{"compound": "monoclinic hafnia", "space_group": "P21/c, #14", "system": "Si–Ba defect pair (Si(Hf)–Ba(Hf)), ground-state structure at each charge state q", "method": "DD-r2SCAN", "remark": "not checked against measurements", "lowest principal value of the elastic dipole (positive if it expands the crystal) (charge -2, Fermi level at the valence band top) [eV]": 0.7, "middle principal value of the elastic dipole (positive if it expands the crystal) (charge -2, Fermi level at the valence band top) [eV]": 12.7, "highest principal value of the elastic dipole (positive if it expands the crystal) (charge -2, Fermi level at the valence band top) [eV]": 32.9}